hydroxylated α-Al2O3(0001), with 15.3 bridging OH per nm², etch step *Al + *OH + HF(g) + HF(g) → *Al-F + HF(g) + H2O(g) (HF turning OH into H2O, with a second HF as the proton's relay), 1.37 nm² cell | r2SCAN+rVV10 (remark: the saddle covers only a later part of the step) | Bader charge of the reacting O atom at the transition state: -1.41 e
Si2CN4 in Aea2, Rh on C's site | DD-RSH-CAM | distance from the Rh atom to its nearest neighbour, N (charge +1): 1.76 Å | displacement of the Rh atom from the lattice site (charge +1): 1.28 Å | distance from the Rh atom to its nearest neighbour, N (charge 0): 1.75 Å | displacement of the Rh atom from the lattice site (charge 0): 1.16 Å | distance from the Rh atom to its nearest neighbour, N (charge -1): 1.75 Å | displacement of the Rh atom from the lattice site (charge -1): 1.28 Å
Ga-Zn-O in the amorphous phase (Ga:Zn at. ratio 5:1), Ga atom (bonded to 5 O; to 4 O without the defect; 3.67 Å from the defect) at an O vacancy (charge +2; the missing O was bonded to 2 Ga and 1 Zn; nearest metals Zn at 2.2 Å, Ga at 2.4 Å, Ga at 2.9 Å, Zn at 3.3 Å and Ga at 3.3 Å) | r²SCAN (remark: not checked against measurements; a learned potential made the glass; includes a lasting rearrangement of the glass; without the cell's charged background, about 0.2 eV higher per unit of positive charge; with the core hole its sign may differ) | initial-state Ga 1s binding-energy shift (relative to its element's mean in the defect-free film): 0.06 eV | initial-state Ga 1s binding-energy shift (relative to the same atom without the defect): 0.30 eV
wurtzite GaN in P63mc, Be on Ga's site next to a vacancy of Ga, net spin 2 μB at charge -2 and 1 μB at charge -3 | r²SCAN (remark: the pair isn't bound at some charges; this method missed its lab check) | transition level above valence band (-2/-3): 1.67 eV | transition level below conduction band (-2/-3): 0.69 eV
clean GaAs(110), strained by +1.5% in its plane, reaction PH3(g) → PH2* + H* (dissociative adsorption; PH2 goes to the Ga atom and H to the As atom) at two bonded surface atoms (bare Ga and bare As), 1.39 nm² cell | r2SCAN+rVV10 | length of the new P-Ga bond in the product: 2.33 Å | length of the new H-As bond in the product: 1.51 Å
Al(C2H5)2* → Al(C2H5)* + C2H5* on Al-terminated NiAl(100) | r2SCAN+rVV10//rev-vdW-DF2 (remark: this method puts whole depositions too far uphill) | reaction energy (each species adsorbed separately): -0.79 eV
baddeleyite-type hafnia, complex of a nitrogen substitutional on oxygen and a tantalum substitutional on hafnium, O site with Hf coordination number 4 and average bond distance 2.20 Å, supercell moment 1 μB for charge +1, 0 μB for charge 0, metastable atomic arrangement for charge +1 | DD-r2SCAN (remark: one charge is never the lowest (negative U); the host also self-traps holes; such values missed their lab check) | vertical emission energy if radiative (hole capture at charge 0): 0.50 eV | vertical photoionization energy (hole release from charge +1): 3.09 eV
bare wurtzite ZnO(10-10), C atom (in C4H10N; bonded to 3 H and C; one of 2 alike) of the adsorbed product of the step SiH2(NEt2)2 → SiH2(NEt2)* + NEt2*, coverage 0.75 per nm² | r2SCAN+rVV10 (remark: the product may have lower forms) | bond length C-H: 1.09 Å | bond length C-C: 1.52 Å | height above the adsorbate-free surface's top heavy atom: 2.8 Å
C-type yttria, complex of a germanium substitutional on yttrium and an yttrium vacancy, charge -1, spin 1/2, on the Y site with 6 O at a mean 2.28 Å and the Y site with 6 O at a mean 2.28 Å, about C1 symmetry, nucleus: Y with 6 O at 2.20 to 2.49 Å, 2.21 Å from the atom with the most spin | PBEsol on HSE06 geometries (remark: this charge is never the stable one; the isotropic part lacks core polarization) | isotropic ⁸⁹Y hyperfine coupling a: 7.69 MHz | axial ⁸⁹Y hyperfine coupling b (A∥ = a + 2b): -0.14 MHz
amorphous 1:1:2 indium-gallium-zinc oxide, O atom (bonded to 2 Ga and 1 Zn; 3.14 Å from the defect) at an O vacancy holding one H (charge -1; as H on metal; the missing O was bonded to 2 Ga and 1 Zn; nearest metals Ga at 1.5 Å, Ga at 1.7 Å, Zn at 2.1 Å, Zn at 3.2 Å and Zn at 3.4 Å) | HSE06 on r2SCAN geometries (remark: such values missed their lab check; a learned potential made the glass; metals trap two of the electrons, and in HSE06 such forms are almost never as stable as charge +1) | quadrupole coupling C_Q of ¹⁷O: 5.19 MHz
4H-silicon carbide, niobium substitutional on silicon, 4H polytype, charge 0, spin 1/2, on the quasi-cubic site of Si, about C1 symmetry, nucleus: Si with 4 C at 1.85 to 1.89 Å, 3.16 Å from the atom with the most spin | HSE06 (remark: not fully relaxed; the isotropic part lacks core polarization) | principal ²⁹Si hyperfine value (smallest in size): -45.3 MHz | principal ²⁹Si hyperfine value (middle in size): -45.7 MHz | principal ²⁹Si hyperfine value (largest in size): -52.6 MHz
P-4m2 phase of Si3Ge with vanadium substituted for 6.25% of its germanium atoms (7.5×10²⁰ dopants per cm³), chemically ordered alloy, periodic neutral impurities, r2SCAN lattice of the undoped host, spin-orbit coupling neglected | LAK on r2SCAN geometries (remark: not checked against measurements) | shift of the valence band edge on doping (aligned at the host's cores): -0.169 eV | spectral weight kept by the valence band edge: 80 % | share of the valence band edge on V: 12 % | spin splitting of the valence band edge (minority minus majority): 0.102 eV
diamond-cubic germanium, complex of carbon on a lattice site and the fluorine interstitial, at the experimental lattice constant, q = +1, point group Cs | PBEsol | bond length F-Ge (the shortest at the defect, 64-site cell, one k-point): 1.891 Å | mean distance from C to 2 Ge neighbours (for the defect's C, 64-site cell, one k-point): 2.049 Å
amorphous In-Ga oxide (In:Ga = 1:2), O atom (neighbours Ga at 1.84 Å (which has 5 O), Ga at 1.85 Å (4 O), In at 2.15 Å (6 O)), defect-free, quenched sample 7, 1 eV broadening, energy scale calibrated to ZnO's measured peak | LAK with a full core hole on r2SCAN geometries (remark: not checked against measurements; a learned potential made the glass) | peak cross-section of the O K-edge absorption (1st of 3 peaks): 1.26 Mb | peak cross-section of the O K-edge absorption (2nd of 3 peaks): 0.74 Mb | peak cross-section of the O K-edge absorption (3rd of 3 peaks): 0.58 Mb
interstitial O near the interface of SiO2 on the polar faces of Al0.25Ga0.75N, 0.5 Å into the amorphous SiO2 from interface 2, the N face, (000-1), of Al0.25Ga0.75N against SiO2, bonded to 1 Ga + 1 Si at charge +2, bonded to 1 Ga + 1 Si at charge -2 | HSE06 (remark: one site in one model; the defect moves or rebonds away from this site; this method missed its lab check) | transition level above valence band of Al0.25Ga0.75N (+1/0): 0.97 eV | transition level below conduction band of Al0.25Ga0.75N (+1/0): 2.75 eV | transition level above valence band of amorphous SiO2 (+1/0): 1.82 eV | transition level below conduction band of amorphous SiO2 (+1/0): 5.65 eV
In-Ga-O in the amorphous phase (In:Ga at. ratio 1:5), O atom (bonded to 1 In and 2 Ga; 2.92 Å from the defect) at an O vacancy holding one H (charge -1; as H on metal; the missing O was bonded to 4 Ga; nearest metals Ga at 1.4 Å, Ga at 1.8 Å, Ga at 2.3 Å, Ga at 2.5 Å and Ga at 3.3 Å) | LAK on r2SCAN geometries (remark: such values missed their lab check; a learned potential made the glass; it may ionize in a larger cell; metals trap two of the electrons, and in HSE06 such forms are almost never as stable as charge +1) | quadrupole coupling C_Q of ¹⁷O: 5.40 MHz
cod adsorbed on Al/Cu-terminated η2-CuAl(001) (axes b < c < a), cod: 1,5-cyclooctadiene | detailed balance with unit sticking on optB88-vdW//rev-vdW-DF2 (remark: the same calculation in rev-vdW-DF2 missed its lab check on binding energies) | log10 of the desorption rate constant in s⁻¹ (200 °C): 1.9 | log10 of the desorption rate constant in s⁻¹ (300 °C): 4.7 | log10 of the desorption rate constant in s⁻¹ (400 °C): 6.6
the aqueous cleavage of the Si-Ge bond of SiH2(OH)-GeH3 (a cluster model of SiGe) by water (helped by NH3), 3 further explicit waters, etchant at 1 mol/L, an alternative to the lowest path found, direct path with no adduct | r2SCAN-D4/SMD//B3LYP-D4 (remark: this method missed its lab check; ωB97M-V's barriers for Ge and SiGe are far above those from measured etch rates) | Gibbs energy barrier at 25 °C (largest rise from the reactants or any minimum reached first): 36.1 kJ/mol
an O vacancy near the interface of amorphous HfO2 on monolayer MoS2, 6.1 Å into the amorphous HfO2 from interface 2, at a site bonded to 3 Hf, Fermi level at the VBM of monolayer MoS2, against O2 molecules | HISS (remark: one site in one model; not converged with the cell's size; a lower structure may be missing; not checked against measurements) | formation energy (charge +2): -0.55 eV
α-cristobalite SiO2(101) with 4.9 single silanols per nm², band of the bend of CH bonded to two C and Hf (mixed with the C-C stretch of CH bonded to two C and Hf; the 3rd highest in wavenumber of 6 such; 4 modes per cell) at the reacting site before the step O-Hf(C5H5)2Cl* + H2O → O-Hf(C5H5)2(OH)* + HCl (earlier: HfCp2Cl2 binds at O-H and loses Cl as HCl), 1.6 nm² cell | r2SCAN+rVV10 (remark: such values missed their lab check in r2SCAN+rVV10) | harmonic wavenumber of the band's lowest mode: 1080 cm-1 | harmonic wavenumber of the band's highest mode: 1092 cm-1
amorphous 10:1:1 indium-gallium-zinc oxide, In atom (bonded to 5 O; 3.62 Å from the defect) at an O vacancy (charge 0; the missing O was bonded to 3 In and 1 Ga; nearest metals Ga at 1.5 Å, In at 2.2 Å, In at 2.2 Å, In at 2.8 Å and In at 3.6 Å) | HSE06 on r2SCAN geometries (remark: such values missed their lab check, which had only other elements; a learned potential made the glass; the structure isn't a minimum in HSE06; includes a lasting rearrangement of the glass) | quadrupole coupling C_Q of ¹¹⁵In: 169 MHz
trinickel silicide in Pm-3m, interstitial cadmium (Cd_i) diffusion | optB86b-vdW on r2SCAN geometries (remark: not checked against measurements) | migration barrier (in all three dimensions): 1.85 eV | solution energy at the highest saddle (against bulk Cd): 6.66 eV
8-formula-unit BaZrO3 perovskite supercell with 4 Sn substituted for Zr, disorder modeled by one quasirandom supercell at zero stress | PBEsol (remark: not checked against measurements) | energy relative to 0.5 perovskite BaZrO3 + 0.5 perovskite BaSnO3: -78.5 meV per formula unit
uncoated TiN(100) substrate, ordered monolayer of the alcohol C18H38O (R-OH → RO* + ½ H2, R = octadecyl), Γ = 3.74 molecules nm⁻², 1/cell | optB88-vdW on rev-vdW-DF2 geometries (remark: not checked against measurements; noisy by about 0.05 eV) | work function of the uncoated surface: 3.21 eV
HfI3(a) → HfI2(a) + I(a) on HfN(100)-Hf/N | optB88-vdW//rev-vdW-DF2 (remark: this method puts whole depositions too far uphill) | reaction energy (each species adsorbed separately): -0.13 eV
ordered AlSb0.75As0.25 in P-43m, iridium substitutional on aluminum, ordered alloy | r2SCAN+rVV10 (remark: this charge state isn't settled) | Bader charge of the Ir atom (defect charge 0): -0.56 e | Bader charge of the Ir atom (defect charge -1): -0.60 e
ordered AlSb0.125As0.875 in F-43m, nickel interstitial, chemically ordered alloy, growth conditions giving the lowest formation energy, Δμ(Ni) = -0.8 eV with respect to elemental Ni | r2SCAN with HSE06 band edges (remark: a lower state may be missing; not checked against measurements) | formation energy with Fermi level at valence band top (charge +2): 1.72 eV | formation energy with Fermi level at valence band top (charge +1): 1.55 eV | formation energy with Fermi level at valence band top (charge 0): 2.05 eV | formation energy with Fermi level at valence band top (charge -2): 5.79 eV | formation energy with Fermi level in mid gap: 2.05 eV
hydroxylated rutile SnO2 (110) surface with terminal and bridging OH densities of 4.7 and 4.7 nm⁻² respectively, reaction O-H* + Sn(tBu)(NMe2)3 → O-Sn(tBu)(NMe2)2* + HNMe2 (first ligand exchange), surface supercell of 1.29 nm² | RPBE//r2SCAN+rVV10 (remark: r2SCAN+rVV10 missed its lab check on barriers; no saddle was found; sensitive to the slab's thickness; the barrier from the intact adsorbed state is unknown) | overall barrier (largest rise from any state to a later one, desorption included): 0.40 eV
silicon (100) surface (2×1) whose dimers each carry one hydrogen atom and one OH group, with all the groups on the same side of the row, C atom (in C6H18N3Sn; bonded to 3 H and N; one of 6 alike) of the adsorbed product of the step O-H* + Sn(NMe2)4 → O-Sn(NMe2)3* + HNMe2, surface concentration Γ = 0.85 nm⁻² | r2SCAN ΔSCF on r2SCAN+rVV10 geometries (remark: not checked against measurements; the surface is metastable, as it has a lower form; the product may have lower forms) | core-level C 1s binding-energy shift (relative to C bonded to 3 H and N in gaseous Sn(NMe2)4): -0.33 eV | initial-state part of the C 1s shift (relative to C bonded to 3 H and N in gaseous Sn(NMe2)4): 0.65 eV | final-state (screening) part of the C 1s shift (relative to C bonded to 3 H and N in gaseous Sn(NMe2)4): -0.98 eV
beta-silicon nitride in P6_3/m, complex of a carbon substitutional on nitrogen and silicon on the nitrogen site, lowest-energy configuration for each charge state | HSE06 (remark: the pair may not be bound; its two charges lie on unlike sites or axes; not checked against measurements) | transition level above valence band (0/-2): 4.54 eV | pressure coefficient of the transition level's height above the valence band (0/-2): -8 meV/GPa | pressure coefficient of the transition level's depth below the conduction band (0/-2): 22 meV/GPa
amorphous SiOCN with 11 at.% H (Si40O40N18C10H14 model), reaction Si-C + HBr → Si-Br + H-C of one molecule with one Si-C bond, bond length 1.98 Å, site chosen for a low transition state and low product, attacked atom Si (2 O, 1 N, 1 C), leaving atom C (2 H, 2 Si, at 97°, 109° and 140° to the bond) | PBE0-D3(BJ) on r2SCAN+rVV10 geometries (remark: not checked against measurements; the glass is a bond-switching model) | energy of the molecule beside the bond before it reacts (relative to the free gas and the empty glass): -0.64 eV
carbon in Fd-3m, complex of beryllium on a lattice site and the vacancy, lowest-energy configuration for each charge state | HSE06 | transition level above the valence band top at a hydrostatic volume change of -1.5% (-1/-2): 2.769 eV | transition level above the valence band top at a hydrostatic volume change of +1.5% (-1/-2): 2.681 eV | transition level above the valence band top at -2% biaxial strain in the (001) plane in the most favourable orientation (-1/-2): 2.757 eV | transition level above the valence band top at +2% biaxial strain in the (001) plane in the most favourable orientation (-1/-2): 2.433 eV | transition level above the valence band top at -1% strain under uniaxial stress along [110] in the most favourable orientation (-1/-2): 2.714 eV | transition level above the valence band top at +1% strain under uniaxial stress along [110] in the most favourable orientation (-1/-2): 2.679 eV